DFT results

We ran r2SCAN molecular dynamics on one impact of a neutral 25 eV Ar atom on (001) surface of monoclinic HfO₂, bare and reconstructed (incident along the surface normal, on a trajectory passing 1.65 Å from the O atom 0.1 Å below the top and 1.17 Å from the O atom 1.7 Å below the top, substrate at 0 K, depth measured down from the topmost host atom, negative above it) (remark: one trajectory, not a mean) and found that its depth z of the projectile 34.6 fs into the simulation is 0.49 Å, its depth z of the projectile 40.8 fs into the simulation is 0.89 Å, its depth z of the projectile 85.1 fs into the simulation is 1.42 Å, its depth z of the projectile 143.1 fs into the simulation is 0.05 Å, its depth z of the projectile 185.1 fs into the simulation is -1.24 Å and its depth z of the projectile 242.1 fs into the simulation is -3.14 Å.
We ran r2SCAN molecular dynamics on one impact of a neutral 50 eV Ar atom on β-Si₃N₄(0001) with 6.0 F per nm² and 6.0 NH per nm² (0° incidence (along the normal), aimed 0.1 Å from the top Si atom, passing an F 1.1 Å above the top at 0.93 Å and an Si 0.1 Å below the top at 0.10 Å, slab temperature 0 K, depths from the uppermost host atom, positive into the slab) (remark: one trajectory, not a mean) and found that its depth z of the projectile 26.1 fs into the simulation is -1.08 Å, its depth z of the projectile 39.7 fs into the simulation is -0.96 Å, its depth z of the projectile 58.6 fs into the simulation is -1.40 Å, its depth z of the projectile 76.5 fs into the simulation is -1.98 Å, its depth z of the projectile 93.5 fs into the simulation is -2.58 Å and its depth z of the projectile 110.2 fs into the simulation is -3.19 Å.
When one impact of a neutral 50 eV Ar atom on clean Cu(111) (30° off normal, 0 K slab, initial line of flight 0.44 and 1.77 Å from two Cu atoms of the top layer, depth z positive into the slab from the outermost host atom) is calculated with r2SCAN molecular dynamics (remark: one trajectory, not a mean), the depth z of the projectile 0.8 fs into the simulation is -3.90 Å, the depth z of the projectile 5 fs into the simulation is -3.33 Å, the depth z of the projectile 9.2 fs into the simulation is -2.77 Å, the depth z of the projectile 13.4 fs into the simulation is -2.21 Å, the depth z of the projectile 17.7 fs into the simulation is -1.65 Å and the depth z of the projectile 22.5 fs into the simulation is -1.15 Å.
We ran r2SCAN molecular dynamics on one impact of a neutral 25 eV Kr atom on bare W(110) (incident along the normal, aimed at a point 0.1 Å from the highest W atom, on a line that passes 0.10 Å from W at the top and 1.48 Å from W 2.1 Å below the top, slab at 0 K, depths below the host's highest atom, negative above it) (remark: one trajectory, not a mean) and found that its depth z of the projectile 61.9 fs into the simulation is -1.96 Å, its depth z of the projectile 79.8 fs into the simulation is -2.60 Å, its depth z of the projectile 97.1 fs into the simulation is -3.24 Å and its depth z of the projectile 114.2 fs into the simulation is -3.89 Å.